Computed values

amorphous In-Ga-Zn-O (In:Ga:Zn = 1:3:2), H atom (neighbours Ga at 1.56 Å (which has 3 O), Zn at 1.91 Å (3 O); nearest O at 2.53 and 2.68 Å) at an O vacancy holding one H (charge +1; as H on metal; the missing O was bonded to 1 In, 1 Ga and 2 Zn; nearest metals Ga at 1.7 Å, Zn at 2.1 Å, Zn at 2.3 Å, In at 2.8 Å and Ga at 3.5 Å); DFT (r2SCAN) (remark: such values missed their lab check, which had only other elements; a learned potential made the glass); quadrupolar coupling C_Q(²H): 0.086 MHz; asymmetry parameter η of the electric field gradient tensor: 0.12
amorphous In2O3, O atom (neighbours In at 2.09 Å (which has 4 O), In at 2.19 Å (5 O), In at 2.37 Å (6 O), In at 2.46 Å (6 O); 2.35 Å from the defect) at an O vacancy (charge +1; the missing O was bonded to 4 In; nearest metals In at 2.0 Å, In at 2.2 Å, In at 2.3 Å, In at 2.7 Å and In at 3.4 Å); LAK on r²SCAN geometries (remark: not checked against measurements; a learned potential made the glass; it may ionize in a larger cell; this form is never the stable one in HSE06); ¹⁷O isotropic hyperfine coupling constant: -37.4 MHz; ¹⁷O hyperfine coupling A_xx (smallest-magnitude principal value): -28.7 MHz; principal ¹⁷O HFCC (middle in magnitude): -28.9 MHz; ¹⁷O hyperfine coupling A_zz (largest-magnitude principal value): -54.5 MHz
gaseous BaI2⁺, doublet, rearranged, cation of: barium diiodide; ωB97X-D3(BJ); shortest d(Ba–I): 3.049 Å; ∠I–Ba–I: 62 degrees
C (carbon) (#227), substitutional Mo dopant (Mo_C), net charge -1, 1 unpaired e⁻, 1E20 defects/cc, free-carrier scattering omitted; HSE06 (partly with r²SCAN force constants) + T-matrix and Boltzmann transport (remark: the same calculation in r2SCAN missed its lab check on dopants that give free carriers; leaves out scattering by the defect's spin or reorientation; rough, as its electronic state depends on the k-points; the force constants are rough); mean inverse phonon lifetime at 4 THz from defect-induced force-constant changes alone: 0.65 ns⁻¹; mean inverse phonon lifetime at 6 THz from defect-induced force-constant changes alone: 3.6 ns⁻¹; mean inverse phonon lifetime at 8 THz from defect-induced force-constant changes alone: 14 ns⁻¹; mean inverse phonon lifetime at 12 THz from defect-induced force-constant changes alone: 310 ns⁻¹; mean inverse phonon lifetime at 16 THz from defect-induced force-constant changes alone: 190 ns⁻¹; mean inverse phonon lifetime at 24 THz from defect-induced force-constant changes alone: 120 ns⁻¹
fragmentation of surface-bound Al(CH₃CH(CH₂)CH₃)Cl₂ into AlCl₂ and CH₃CH(CH₂)CH₃ adsorbates on the aluminum-terminated (110) facet of Al₃Ta; optB88-vdW//rev-vdW-DF2 (remark: the same calculation in rev-vdW-DF2 missed its lab check; the top lies below the separated reactants or products); forward barrier E_a,fwd, referenced to the adsorbed reactant: 0.57 eV; energy of the activated complex relative to the reactant in the gas phase: -1.61 eV
bimolecular gas-phase abstraction step SiCl₃ + NbCl₅ → SiCl₄ + NbCl₄; PBE0-D3(BJ)//ωB97X-D3(BJ) (remark: the same calculation in ωB97M-V missed its lab check on transition metals' reaction enthalpies); H(products) − H(reactants) at 298 K: -165.1 kJ mol⁻¹
bimolecular gas-phase abstraction step CH₃ + MoF₆ → CH₃F + MoF₅; PW6B95-D3(BJ)//ωB97X-D3(BJ) (remark: the same calculation in ωB97M-V missed its lab check on activation energies); activation enthalpy at 298 K relative to the separated reactants on the doublet surface: -4.7 kJ mol⁻¹
Ti dopant at a twin boundary on the (21-31) plane of hcp ruthenium, on Ru sites, solute coverage 3.21 atoms/nm²; LAK + Landauer transport (remark: the same calculation in r2SCAN missed its lab check on pure metals' clean boundaries; may not be converged); RA_doped − RA_clean: 0.115 fΩ m²; RA product: 0.893 fΩ m²; average probability of electron reflection: 57.5 %; G/A (Landauer): 0.6444 ×10¹⁵ S/m²